1. 4H-SiC (space group P6<sub>3</sub>mc, no. 186), interstitial Ti, 4H polytype, charge 0, spin 1, about Cs symmetry, nucleus: Si with 4 C at 1.87 to 1.98 Å and 1 Ti at 2.40 Å, 2.4 Å from the atom with the most spin: DD-PBE0 on HSE06 geometries (remark: the ground state is unsure; the isotropic part lacks core polarization) ²⁹Si isotropic hf coupling (A<sub>xx</sub> + A<sub>yy</sub> + A<sub>zz</sub>)/3 13.3 MHz, ²⁹Si anisotropic hyperfine parameter b (with A∥ = a + 2b) -0.97 MHz
2. diamond cubic Si (space group Fd-3m, no. 227), defect pair of substitutional C and interstitial C, charge 0, spin 1, about D2d symmetry, nucleus: Si with 1 C at 1.90 Å and 3 Si at 2.35 to 2.43 Å, 1.9 Å from the atom with the most spin, mean of 4 alike: DFT-HSE06 (remark: the isotropic part lacks core polarization) ²⁹Si isotropic hf coupling (A<sub>xx</sub> + A<sub>yy</sub> + A<sub>zz</sub>)/3 -39.7 MHz, ²⁹Si anisotropic hyperfine parameter b (with A∥ = a + 2b) -3.13 MHz
3. β-Si3N4 (space group P63/m), interstitial N, charge -2, spin 1/2, about C1 symmetry, nucleus: Si with 5 N at 1.75 to 1.89 Å, 1.83 Å from the atom with the most spin: DD-PBE0 on HSE06 geometries (remark: this charge is never the stable one; the isotropic part lacks core polarization) ²⁹Si isotropic hf coupling (A<sub>xx</sub> + A<sub>yy</sub> + A<sub>zz</sub>)/3 11.6 MHz, ²⁹Si anisotropic hyperfine parameter b (with A∥ = a + 2b) -2.66 MHz
4. alpha-quartz SiO2 (space group P3221), vanadium (V, which isn't a vacancy) on Si's site, charge -1, spin 1, about C2 symmetry, nucleus: Si with 4 O at 1.58 to 1.63 Å, 3.16 Å from the atom with the most spin, mean of 2 alike, the higher in isotropic coupling's size of 2 such: DFT-HSE06 (remark: the isotropic part lacks core polarization) ²⁹Si isotropic hf coupling (A<sub>xx</sub> + A<sub>yy</sub> + A<sub>zz</sub>)/3 -6.33 MHz, ²⁹Si anisotropic hyperfine parameter b (with A∥ = a + 2b) -0.77 MHz